DFT results

* wurtzite zinc oxide, Ag–vacancy defect pair (Ag_Zn–V_Zn), charge -2, spin 1/2, about Cs symmetry, nucleus: O with 4 Zn at 1.95 to 1.98 Å, 4.75 Å from the atom with the most spin, mean of 2 alike: HSE06 e²qQ/h for ¹⁷O 0.53 MHz, EFG asymmetry parameter η 0.53, N↑ − N↓ in the atom's Voronoi cell 0.007 electrons, spin-up minus spin-down p occupation in the atom's PAW sphere 0.007 electrons
* ordered Hf0.5Zr0.5O2 (Pc), W–O defect pair (W_Hf–O_i), polar orthorhombic phase, Hf and Zr in alternate (001) planes, charge +1, spin 1/2, about C1 symmetry, nucleus: O with 1 W at 1.91 Å, 1 O at 1.97 Å, 1 Hf at 2.18 Å and 1 Zr at 2.46 Å, part of the defect, 1.97 Å from the atom with the most spin: r²SCAN on HSE06 geometries (remark: this charge is never the stable one; the sign means little, as η is near 1) e²qQ/h for ¹⁷O 4.05 MHz